vdW-DF-cx run on HfRhGe in P-62m finished: density of states N(E) averaged over approximately E_F ± 0.4 eV = 0.584 states/eV per atom